According to PBEsol on r²SCAN geometries, one impact of a neutral 50 eV Ar atom on Br-terminated Si(100)-(2×1) (one Br per dimer atom) (incident along the normal, aimed at a point 0.1 Å from the highest atom, which is Br, on a line that passes 0.10 Å from Br 2.1 Å above the top and 0.70 Å from Si at the top, slab at 0 K) (remark: not checked against measurements; one trajectory, not a mean) has a ΔE from the pre-impact slab and free projectile to the relaxed slab and everything that left it, at rest of 5.49 eV.